First-principles data

[r²SCAN] tetragonal Mg3ZnO4 (#139): magnetic moment = 0.00 μB per atom
[r2SCAN+rVV10] orthorhombic POCl2F (#36): volume = 21.8 Å³ per atom
[r²SCAN] wurtzite zinc monoselenide: energy to dissolve one formula unit of the magnesium compound in the host = 86 meV per formula unit, energy to dissolve one formula unit of the host in the rock-salt magnesium compound = 738 meV per formula unit, energy of the random half-and-half alloy on the host's lattice, above the two compounds = 16 meV per formula unit
[r²SCAN] cubic RbPdF3 (#221): calculated band gap = 1.86 eV
[r²SCAN] wurtzite ZnO (P63mc), N on O's site: defect's formation energy in mid-gap, under the growth that favours it = 2.36 eV
[Independent particles on r2SCAN's bands] cubic In3GaP4 (#215), gap: name G₀W₀ from r²SCAN gap 1.637 direct_gap 1.637, wavelength: 589: photon energy at which absorption reaches 1 per μm = 1.68 eV, long-wave refractive index by independent particles = 3.01
[r²SCAN] Eu2H2O (P-3m1): magnetic moment = 2.80 μB per atom